First-principles data

Within r2SCAN meta-GGA, Ag2BiPuSe4 in P2/m is found to have an average Bader volume of Ag of 20.1 Å3, an average Bader volume of Bi of 23.6 Å3, an average Bader volume of Pu of 21.6 Å3 and an average Bader volume of Se of 28.5 Å3. Within r2SCAN meta-GGA, Y3Ti3Rh9Si2 in P-62m is found to have a plasma frequency of 2.78 eV, an RMS Fermi velocity of 4.05 ×10⁵ m/s, a ρ_0 × λ of 27.2 ×10⁻¹⁶ Ω m², an ω_p,min of 1.29 eV, a ħω_p (max) of 4.46 eV and a best-axis ρλ of 11.1 ×10⁻¹⁶ Ω m². Sc5Pt in C2/m was studied in r2SCAN meta-GGA, where its T_MF equals 323 K, its Weiss constant θ equals 323 K and its bandwidth of the spin-wave dispersion equals 276 meV. Within r2SCAN meta-GGA, Y10NiCd3 in P63/mmc is found to have a mean atomic volume of 28.3 Å³/atom. Within r2SCAN meta-GGA, MgIrAs in Pnma is found to have a calculated energy band gap of 0.00 eV. Within r2SCAN+rVV10, Ba3LaScS6 in R-3c is found to have an energy separation between the two highest valence bands of 0.00 eV. YNiIr in Imma was studied in r2SCAN meta-GGA, where its formation energy per atom equals -0.67 eV/atom. C14H9F3N4O in P-1 was studied in r2SCAN+rVV10, where its electron density-of-states effective mass equals 8.2 m₀, its effective density of states in the conduction band at room temperature equals 5.8e+20 cm⁻³, its CB1–CB2 separation equals 0.00 eV, its hole eff. mass equals 2.1 m₀, its m_h* (DOS) equals 4.5 m₀ and its valence band effective density of states N_v at room temperature equals 2.4e+20 cm⁻³. Within r2SCAN+U, Li5Ni3Ti2O10 in P-1 is found to have a nearest-neighbour bond length d(Ti–O) of 1.86 angstrom, a nearest-neighbour bond length d(Ni–O) of 1.91 angstrom and a nearest-neighbour bond length d(Li–O) of 2.02 angstrom. Within r2SCAN meta-GGA, Hf3Ag2 in I4/mmm is found to have a mean atomic volume of 19.9 Å³/atom. Within r2SCAN meta-GGA, Nb3AuC2 in P63/mmc is found to have a plasma frequency of 3.67 eV, an RMS Fermi velocity of 4.18 ×10⁵ m/s, a ρ_0 × λ of 16.0 ×10⁻¹⁶ Ω m², an ω_p,min of 3.54 eV, a ħω_p (max) of 3.73 eV and a best-axis ρλ of 15.3 ×10⁻¹⁶ Ω m². Within r2SCAN meta-GGA, Mg2Ag3Zn4 in C2/m is found to have a shear modulus of 21.7 GPa, a modulus of elasticity of 59.9 GPa, a Poisson coefficient of 0.38, a crystallographic density D_x of 7.25 g/cc, a bulk modulus of 81.3 GPa and a universal anisotropy index (5G_V/G_R + K_V/K_R − 6) of 15.